DFT results

With PBEsol on HSE06 geometries, we obtain for Zr-site Rh in monoclinic zirconia (charge +1, spin 1, about C1 symmetry, nucleus: Zr with 7 O at 2.03 to 2.32 Å, 3.45 Å from the atom with the most spin) (remark: hardly checked against measurements for such a metal; the isotropic part lacks core polarization) a Zr-91 spin-dipolar hyperfine constant A_dip (A∥ = A_iso + 2A_dip) of -1.00 MHz.

With r²SCAN on HSE06 geometries, we obtain for an O-site vacancy in zirconium silicate [I4₁/amd, tetragonal] (charge +1, spin 1/2, about Cs symmetry, nucleus: Zr with 8 O at 2.11 to 2.29 Å, 3.66 Å from the atom with the most spin) (remark: this charge is never the stable one; the isotropic part lacks core polarization; in a test radical the isotropic part was over 25% off the all-electron value) a Zr-91 spin-dipolar hyperfine constant A_dip (A∥ = A_iso + 2A_dip) of -2.21 MHz.

Calculations on Si-site Zr neighboring Si-site Zr in alpha-quartz silica [P3₂21, trigonal] (charge +1, spin 1/2, about C1 symmetry, nucleus: Zr with 6 O at 1.90 to 2.83 Å, part of the defect, 2.17 Å from the atom with the most spin) with r²SCAN on HSE06 geometries (remark: the isotropic part lacks core polarization; in a test radical the isotropic part was over 25% off the all-electron value) yield a Zr-91 spin-dipolar hyperfine constant A_dip (A∥ = A_iso + 2A_dip) of -0.23 MHz.

With hybrid DFT (HSE06), we obtain for Hf-site Zn in ordered Hf₀.₅Zr₀.₅O₂ [Pc, monoclinic] (polar orthorhombic phase, Hf and Zr in alternate (001) planes, charge -1, spin 1/2, about C1 symmetry, nucleus: Zr with 7 O at 2.01 to 2.28 Å, 2.28 Å from the atom with the most spin) (remark: this charge is never the stable one; the isotropic part lacks core polarization) a Zr-91 spin-dipolar hyperfine constant A_dip (A∥ = A_iso + 2A_dip) of 0.20 MHz.